Simulation summary

Calculations on monoclinic GeIn2PbTe2 [Cm] with rVV10 yield a Hill-averaged shear modulus G_H of 12.07 GPa, a VRH Young's modulus of 31.47 GPa and a Poisson's ratio ν_H in the Hill approximation of 0.304.

Calculations on monoclinic ordered BeSiP0.5Sb1.5 [C2] with PET-OMat-S (machine-learned potential) yield a Hill-averaged shear modulus G_H of 43.63 GPa, a VRH Young's modulus of 107.0 GPa, a Poisson's ratio ν_H in the Hill approximation of 0.227, a v_L (polycrystal) of 5.358 km/s, a transverse wave speed c_T in a polycrystalline solid of 3.185 km/s and a θ_D from elastic constants of 370.8 K.